Simulation summary

formula  case  functional  remark  result
amorphous Ga-Zn oxide (Ga:Zn = 1:1)  O atom (bonded to 3 Ga; 3.80 Å from the defect) at an O vacancy (charge +2; the missing O was bonded to 1 Ga and 3 Zn; nearest metals Ga at 2.1 Å, Zn at 2.7 Å, Zn at 2.8 Å, Zn at 2.9 Å and Ga at 3.2 Å)  HSE06 on r2SCAN geometries  such values missed their lab check; a learned potential made the glass; includes a lasting rearrangement of the glass  nuclear quadrupole coupling constant C_Q of ¹⁷O 5.63 MHz
amorphous Ga-Zn-O with Ga:Zn = 5:1  O atom (bonded to 3 Ga; 2.80 Å from the defect) at interstitial H (charge -1; as a hydroxyl; nearest metals Ga at 2.4 Å, Ga at 2.5 Å, Ga at 2.5 Å, Ga at 2.7 Å and Ga at 2.9 Å)  LAK on r2SCAN geometries  such values missed their lab check; a learned potential made the glass; metals trap two of the electrons; includes a lasting rearrangement of the glass  nuclear quadrupole coupling constant C_Q of ¹⁷O 5.20 MHz
amorphous In-Zn-O with In:Zn = 1:5  O atom (bonded to 1 In and 2 Zn at 1.95 to 2.06 Å), defect-free, quenched sample 4  r2SCAN meta-GGA  such values missed their lab check; a learned potential made the glass  nuclear quadrupole coupling constant C_Q of ¹⁷O -3.23 MHz; EFG asymmetry parameter η 0.74
a-InGaZnO (In:Ga:Zn = 1:4:1)  O atom (bonded to 1 In and 2 Ga; 2.95 Å from the defect) at an O vacancy (charge +2; the missing O was bonded to 3 Ga; nearest metals Ga at 2.4 Å, Ga at 2.7 Å, Ga at 2.9 Å, Ga at 3.3 Å and Ga at 3.5 Å)  HSE06 on r2SCAN geometries  such values missed their lab check; a learned potential made the glass  nuclear quadrupole coupling constant C_Q of ¹⁷O 5.44 MHz
amorphous Ga-Zn-O with Ga:Zn = 2:1  O atom (bonded to 3 Ga; to 2 Ga and 1 Zn without the defect; 2.40 Å from the defect) at an O vacancy (charge +2; the missing O was bonded to 2 Ga and 1 Zn; nearest metals Ga at 1.9 Å, Ga at 2.0 Å, Zn at 2.0 Å, Zn at 3.2 Å and Ga at 3.3 Å)  r2SCAN meta-GGA  such values missed their lab check; a learned potential made the glass; includes a lasting rearrangement of the glass  nuclear quadrupole coupling constant C_Q of ¹⁷O 4.28 MHz; EFG asymmetry parameter η 0.66
a-InGaZnO (In:Ga:Zn = 3:2:1)  O atom (bonded to 1 In and 2 Ga at 1.81 to 2.08 Å), defect-free, quenched sample 5  HSE06 on r2SCAN geometries  such values missed their lab check; a learned potential made the glass  nuclear quadrupole coupling constant C_Q of ¹⁷O 5.77 MHz
am-Ga$_{2}$O$_{3}$  O atom (bonded to 3 Ga at 1.83 to 2.04 Å), defect-free, quenched sample 8  r2SCAN meta-GGA  such values missed their lab check; a learned potential made the glass  nuclear quadrupole coupling constant C_Q of ¹⁷O 5.35 MHz; EFG asymmetry parameter η 0.43
amorphous In-Zn-O with In:Zn = 1:2  O atom (bonded to 3 In and 1 Zn at 2.01 to 2.19 Å), defect-free, quenched sample 7  HSE06 on r2SCAN geometries  such values missed their lab check; a learned potential made the glass; the sign means little, as η is near 1  nuclear quadrupole coupling constant C_Q of ¹⁷O -1.25 MHz
amorphous In-Ga-Zn oxide (In:Ga:Zn = 1:3:6)  O atom (bonded to 2 In and 2 Zn; 2.84 Å from the defect) at interstitial H (charge -1; as H on metal; nearest metals In at 1.8 Å, Zn at 1.9 Å, Zn at 2.5 Å, Zn at 3.0 Å and Zn at 3.0 Å)  HSE06 on r2SCAN geometries  such values missed their lab check; a learned potential made the glass; usually not the lowest form at this charge  nuclear quadrupole coupling constant C_Q of ¹⁷O -2.63 MHz
a-InGaZnO (In:Ga:Zn = 1:2:1)  O atom (bonded to 3 Ga; 3.84 Å from the defect) at an O vacancy (charge +2; the missing O was bonded to 1 In, 1 Ga and 1 Zn; nearest metals In at 2.1 Å, Zn at 2.3 Å, Ga at 2.6 Å, Ga at 3.7 Å and Ga at 3.9 Å)  LAK on r2SCAN geometries  such values missed their lab check; a learned potential made the glass  nuclear quadrupole coupling constant C_Q of ¹⁷O 4.84 MHz
amorphous In-Zn-O with In:Zn = 2:1  O atom (bonded to 3 In and 1 Zn at 1.97 to 2.37 Å), defect-free, quenched sample 7  HSE06 on r2SCAN geometries  such values missed their lab check; a learned potential made the glass  nuclear quadrupole coupling constant C_Q of ¹⁷O -3.87 MHz
am-In$_{2}$O$_{3}$  O atom (bonded to 4 In at 2.12 to 2.55 Å), defect-free, quenched sample 5  HSE06 on r2SCAN geometries  such values missed their lab check; a learned potential made the glass  nuclear quadrupole coupling constant C_Q of ¹⁷O -1.88 MHz
amorphous In-Ga-Zn oxide (In:Ga:Zn = 4:1:1)  O atom (bonded to 4 In; 2.97 Å from the defect) at an O vacancy (charge +2; the missing O was bonded to 4 In; nearest metals In at 2.2 Å, In at 2.4 Å, In at 2.5 Å, In at 2.7 Å and In at 3.6 Å)  r2SCAN meta-GGA  such values missed their lab check; a learned potential made the glass  nuclear quadrupole coupling constant C_Q of ¹⁷O -3.96 MHz; EFG asymmetry parameter η 0.51
amorphous Ga-Zn-O with Ga:Zn = 1:5  O atom (bonded to 2 Ga and 2 Zn; 3.74 Å from the defect) at an O vacancy (charge 0; the missing O was bonded to 1 Ga and 3 Zn; nearest metals Ga at 1.5 Å, Zn at 1.6 Å, Zn at 2.7 Å, Zn at 2.8 Å and Zn at 3.1 Å)  LAK on r2SCAN geometries  such values missed their lab check; a learned potential made the glass  nuclear quadrupole coupling constant C_Q of ¹⁷O 4.07 MHz
amorphous In-Ga-O with In:Ga = 2:1  O atom (bonded to 2 In and 1 Ga at 1.90 to 2.21 Å), defect-free, quenched sample 3  r2SCAN meta-GGA  such values missed their lab check; a learned potential made the glass  nuclear quadrupole coupling constant C_Q of ¹⁷O 4.52 MHz; EFG asymmetry parameter η 0.73
amorphous In-Ga-O with In:Ga = 1:5  O atom (bonded to 2 In and 2 Ga; 3.36 Å from the defect) at interstitial H (charge -1; as H on metal; nearest metals Ga at 1.5 Å, In at 2.3 Å, Ga at 2.3 Å, Ga at 3.5 Å and Ga at 3.5 Å)  LAK on r2SCAN geometries  such values missed their lab check; a learned potential made the glass; usually not the lowest form at this charge; includes a lasting rearrangement of the glass  nuclear quadrupole coupling constant C_Q of ¹⁷O 2.23 MHz
amorphous In-Ga-Zn oxide (In:Ga:Zn = 3:1:1)  O atom (bonded to 2 In and 1 Ga; 3.37 Å from the defect) at an O vacancy (charge 0; the missing O was bonded to 2 In and 2 Zn; nearest metals Zn at 1.6 Å, Zn at 1.8 Å, In at 1.8 Å, In at 2.5 Å and Zn at 3.7 Å)  r2SCAN meta-GGA  such values missed their lab check; a learned potential made the glass  nuclear quadrupole coupling constant C_Q of ¹⁷O 4.04 MHz; EFG asymmetry parameter η 0.40
amorphous In-Zn oxide (In:Zn = 5:1)  O atom (bonded to 3 In at 2.11 to 2.15 Å), defect-free, quenched sample 3  HSE06 on r2SCAN geometries  such values missed their lab check; a learned potential made the glass  nuclear quadrupole coupling constant C_Q of ¹⁷O 5.21 MHz
a-InGaZnO (In:Ga:Zn = 1:3:2)  O atom (bonded to 2 Ga and 1 Zn; 3.91 Å from the defect) at interstitial H (charge -1; as a hydroxyl; nearest metals Ga at 2.5 Å, Zn at 2.5 Å, Zn at 2.6 Å, Ga at 2.7 Å and In at 2.9 Å)  HSE06 on r2SCAN geometries  such values missed their lab check; a learned potential made the glass; metals trap two of the electrons, and in HSE06 such forms are almost never as stable as charge +1; includes a lasting rearrangement of the glass  nuclear quadrupole coupling constant C_Q of ¹⁷O 4.68 MHz
amorphous In-Ga oxide (In:Ga = 1:2)  O atom (bonded to 1 In and 2 Ga; 3.87 Å from the defect) at an O vacancy holding one H (charge +1; as H on metal; the missing O was bonded to 3 Ga; nearest metals Ga at 1.7 Å, Ga at 1.9 Å, Ga at 2.2 Å, In at 3.2 Å and Ga at 3.7 Å)  HSE06 on r2SCAN geometries  such values missed their lab check; a learned potential made the glass; includes a lasting rearrangement of the glass  nuclear quadrupole coupling constant C_Q of ¹⁷O 5.45 MHz
a-InGaZnO (In:Ga:Zn = 2:1:3)  O atom (bonded to 2 In and 2 Zn; 3.12 Å from the defect) at an O vacancy (charge 0; the missing O was bonded to 3 In and 1 Zn; nearest metals In at 1.7 Å, Zn at 1.9 Å, In at 2.5 Å, In at 2.6 Å and In at 3.2 Å)  r2SCAN meta-GGA  such values missed their lab check; a learned potential made the glass; includes a lasting rearrangement of the glass  nuclear quadrupole coupling constant C_Q of ¹⁷O 1.22 MHz; EFG asymmetry parameter η 0.84
amorphous In-Ga-O with In:Ga = 1:1  O atom (bonded to 2 In and 1 Ga; 3.66 Å from the defect) at an O vacancy (charge +2; the missing O was bonded to 1 In and 2 Ga; nearest metals Ga at 2.2 Å, Ga at 2.3 Å, In at 2.5 Å, Ga at 2.8 Å and Ga at 3.6 Å)  HSE06 on r2SCAN geometries  such values missed their lab check; a learned potential made the glass  nuclear quadrupole coupling constant C_Q of ¹⁷O 5.00 MHz
amorphous In-Zn-O with In:Zn = 1:3  O atom (bonded to 2 In and 2 Zn at 1.92 to 2.23 Å), defect-free, quenched sample 7  HSE06 on r2SCAN geometries  such values missed their lab check; a learned potential made the glass  nuclear quadrupole coupling constant C_Q of ¹⁷O -1.65 MHz
amorphous In-Ga-O with In:Ga = 3:1  O atom (bonded to 3 In; 3.38 Å from the defect) at an O vacancy holding one H (charge -1; as H on metal; the missing O was bonded to 2 In and 2 Ga; nearest metals Ga at 1.8 Å, In at 2.3 Å, In at 2.6 Å, Ga at 3.4 Å and Ga at 3.5 Å)  LAK on r2SCAN geometries  such values missed their lab check; a learned potential made the glass; the structure isn't a minimum in HSE06; it may ionize in a larger cell; metals trap two of the electrons, and in HSE06 such forms are almost never as stable as charge +1; includes a lasting rearrangement of the glass  nuclear quadrupole coupling constant C_Q of ¹⁷O 4.12 MHz
a-InGaZnO (In:Ga:Zn = 1:1:4)  O atom (bonded to 1 In and 2 Zn; to 2 In and 2 Zn without the defect; 1.70 Å from the defect) at interstitial H (charge +1; as a hydroxyl; nearest metals Zn at 2.4 Å, In at 2.5 Å, Zn at 2.5 Å, In at 2.6 Å and Zn at 2.7 Å)  r2SCAN meta-GGA  such values missed their lab check; a learned potential made the glass; includes a lasting rearrangement of the glass  nuclear quadrupole coupling constant C_Q of ¹⁷O 2.97 MHz; EFG asymmetry parameter η 0.25
amorphous In-Zn-O with In:Zn = 1:1  O atom (bonded to 3 In; 3.49 Å from the defect) at an O vacancy holding one H (charge +1; as H on metal; the missing O was bonded to 3 In and 1 Zn; nearest metals Zn at 1.8 Å, In at 2.2 Å, In at 2.3 Å, In at 2.8 Å and In at 2.9 Å)  LAK on r2SCAN geometries  such values missed their lab check; a learned potential made the glass  nuclear quadrupole coupling constant C_Q of ¹⁷O 5.26 MHz
am-InGaZnO$_{4}$  O atom (bonded to 1 In, 1 Ga and 1 Zn; 2.67 Å from the defect) at interstitial H (charge +1; as a hydroxyl; nearest metals Ga at 2.6 Å, In at 2.7 Å, In at 2.7 Å, Ga at 3.0 Å and Zn at 3.4 Å)  LAK on r2SCAN geometries  such values missed their lab check; a learned potential made the glass; includes a lasting rearrangement of the glass  nuclear quadrupole coupling constant C_Q of ¹⁷O 4.93 MHz
a-InGaZnO (In:Ga:Zn = 5:1:6)  O atom (bonded to 1 In and 2 Zn at 1.91 to 2.12 Å), defect-free, quenched sample 6  r2SCAN meta-GGA  such values missed their lab check; a learned potential made the glass  nuclear quadrupole coupling constant C_Q of ¹⁷O 3.51 MHz; EFG asymmetry parameter η 0.58
a-InGaZnO (In:Ga:Zn = 2:1:1)  O atom (bonded to 2 In, 1 Ga and 1 Zn; 2.83 Å from the defect) at an O vacancy (charge 0; the missing O was bonded to 1 In, 2 Ga and 1 Zn; nearest metals Ga at 1.6 Å, Ga at 1.6 Å, In at 2.2 Å, Zn at 2.4 Å and In at 3.7 Å)  HSE06 on r2SCAN geometries  such values missed their lab check; a learned potential made the glass  nuclear quadrupole coupling constant C_Q of ¹⁷O 2.20 MHz
amorphous In-Ga-Zn oxide (In:Ga:Zn = 10:1:1)  O atom (bonded to 3 In and 1 Zn; 3.01 Å from the defect) at an O vacancy (charge +2; the missing O was bonded to 2 In and 2 Zn; nearest metals Zn at 2.2 Å, In at 2.3 Å, In at 2.5 Å, Zn at 2.5 Å and In at 3.4 Å)  HSE06 on r2SCAN geometries  such values missed their lab check; a learned potential made the glass  nuclear quadrupole coupling constant C_Q of ¹⁷O 2.91 MHz